Simulation summary

formula & theory & remark & result \\
\hline
Ta₃Sn/SiGe(110) & r2SCAN with HSE06 band edges & this method failed its lab check & barrier height Φ_Bn 0.57 eV; barrier height Φ_Bp 0.47 eV \\
KNbₓSb₁₋ₓO₃ (x = 0.75)–potassium tantalate heterointerface on KNb₀.₇₅Sb₀.₂₅O₃(001) & a dielectric-dependent hybrid+SOC & this method failed a lab check: barrier for electrons & E_c(KTaO₃) - E_c(KNb₀.₇₅Sb₀.₂₅O₃) 0.576 eV \\
AlYO₃/silicon gate stack & r2SCAN with hybrid band edges & a learned potential made the glass; this method failed its lab check & conduction band offset (AlYO₃ relative to Si) 1.687 eV; valence band offset (barrier for holes) 3.614 eV \\
rhombohedral strontium cyanamide (011̄2)/rhombohedral copper aluminum oxide (011̄2) junction & r2SCAN+rVV10 & - & work of separation W_sep 0.74 J m⁻²; shortest nearest-neighbour distance across the interface 1.99 Å; interfacial dipole energy -1.59 eV \\
ScGa₃/aluminum antimonide (001) & r2SCAN with HSE06 band edges & this method failed its lab check & barrier height Φ_Bn 1.16 eV; barrier height Φ_Bp 0.41 eV \\
hexagonal Mo₂GaC(0001)/orthorhombic zinc orthostannate (101) [spinel (111)] junction & r2SCAN+rVV10 & - & shortest nearest-neighbour distance across the interface 2.20 Å; interfacial dipole energy 0.61 eV \\
h-YInO₃(101̄0)/cubic strontium selenide (100) junction & r2SCAN+rVV10 & - & work of separation W_sep 1.57 J m⁻²; shortest nearest-neighbour distance across the interface 2.45 Å; interfacial dipole energy -0.12 eV \\
tetragonal Ga₂AsP(100) [zincblende (110)]/trigonal BaMg₂As₂(0001) junction & r2SCAN+rVV10 with HSE06 band edges & - & E_v(Ga₂AsP) - E_v(BaMg₂As₂) 0.27 eV; E_c(Ga₂AsP) - E_c(BaMg₂As₂) 0.46 eV \\
hexagonal Ti₂AlC(0001)/orthorhombic yttrium orthoferrite (110) junction & r2SCAN+rVV10 & - & shortest nearest-neighbour distance across the interface 1.94 Å \\
cubic lanthanum tristannide (111)/cubic sodium sulfide (111) contact & r2SCAN+rVV10 with HSE06 band edges & this method failed a lab check: a barrier's change between two metals on one substrate & barrier height Φ_Bn 1.19 eV; barrier height Φ_Bp 2.40 eV \\
MgCu2-type NdPt₂(111)/monoclinic scandium disilicate (110) junction & r2SCAN+rVV10 & - & shortest nearest-neighbour distance across the interface 2.25 Å; interfacial dipole energy -0.08 eV \\
thallium/zinc telluride (110) & r2SCAN with HSE06 band edges & this method failed a lab check: a barrier's change between two contacts on one III–V crystal; this method failed a lab check: a barrier's change between two nitrides or other such compounds on Si or Ge & barrier height Φ_Bn 1.25 eV; barrier height Φ_Bp 0.71 eV \\